First-principles data

DFT (LDA) gives a neutral In vacancy (site 1 of 2) in In2Ga2Al3P7 (R3m) (cell size N_atoms = 42) (remark: doubtful: the moment doesn't fit the electron count, so bands are partly filled on this k-mesh) a total spin moment per cell of 1.133 μ_B and a maximum spin magnetic moment on a single atom of 0.629 μ_B. MS-B86bl gives O substituting for F (site 2 of 3) in SbAuF6 (P-1) (1 in 24) a total spin moment per cell of 1 μ_B and a maximum spin magnetic moment on a single atom of 0.281 μ_B.